Computed values

At the HSE06 hybrid DFT level, substitutional germanium on the gallium site adjacent to a gallium vacancy defect in β-Ga2O3 (space group C2/m) (charge 0, spin 1, on the Ga site with 4 O at a mean 1.84 Å and the Ga site with 4 O at a mean 1.84 Å, about C2h symmetry, nucleus: Ga with 6 O at 1.92 to 2.11 Å, 3.47 Å from the atom with the most spin, mean of 2 alike) (remark: the isotropic part lacks core polarization) shows a principal value of A(⁶⁹Ga) closest to zero of -0.56 MHz, a ⁶⁹Ga principal hyperfine coupling constant (second largest in magnitude) of -1.06 MHz and a ⁶⁹Ga A-tensor eigenvalue of largest magnitude of -1.31 MHz. According to HSE06 hybrid DFT, an iron interstitial defect in wurtzite GaN (charge +2, spin 2, about Cs symmetry, nucleus: Ga with 4 N at 1.93 to 1.98 Å, 4.06 Å from the atom with the most spin, mean of 2 alike) (remark: the isotropic part lacks core polarization) has a principal value of A(⁶⁹Ga) closest to zero of 19.0 MHz, a ⁶⁹Ga principal hyperfine coupling constant (second largest in magnitude) of 19.1 MHz and a ⁶⁹Ga A-tensor eigenvalue of largest magnitude of 23.9 MHz. At the HSE06 hybrid DFT level, a nitrogen interstitial defect in monoclinic InGaZnO4 (space group P2/m) (Ga and Zn ordered in rows, charge +2, spin 1/2, about Cs symmetry, nucleus: Ga with 5 O at 1.83 to 2.09 Å, 2.47 Å from the atom with the most spin) (remark: the isotropic part lacks core polarization) shows a principal value of A(⁶⁹Ga) closest to zero of -18.2 MHz, a ⁶⁹Ga principal hyperfine coupling constant (second largest in magnitude) of -18.9 MHz and a ⁶⁹Ga A-tensor eigenvalue of largest magnitude of -20.4 MHz.